Calculated properties

According to PBEsol, zinc gold oxide (ZnAu2O4) (space group #141) has a bulk modulus of 80 GPa.
According to r2SCAN, lanthanum tin telluride (La2SnTe) (space group #63) has a bulk modulus of 56 GPa.
At the r2SCAN level, LaPd2Zn intermetallic (space group #62) shows a bulk modulus of 92 GPa.
According to PBEsol, niobium cobalt arsenide (NbCoAs) (space group #62) has a bulk modulus of 230 GPa.
At the r2SCAN+rVV10 level, Cd2TeSe (space group #115) shows a bulk modulus of 48 GPa.
According to r2SCAN, Ge7Si9 (space group P1) has a bulk modulus of 86 GPa.
According to r2SCAN+rVV10, Hg2GeSiAs4 (space group #82) has a bulk modulus of 67 GPa.
According to r2SCAN, CaCu2In intermetallic (space group #194) has a bulk modulus of 47 GPa.
According to r2SCAN+rVV10, Ti2Ge (space group I4/mcm) has a bulk modulus of 142 GPa.
At the r2SCAN+rVV10 level, Cu2GeTe2S (space group #9) shows a bulk modulus of 65 GPa.
According to r2SCAN, RhCuGa2 intermetallic (space group #67) has a bulk modulus of 168 GPa.
According to r2SCAN, calcium europium oxide (CaEu4O5) (space group #87) has a bulk modulus of 106 GPa.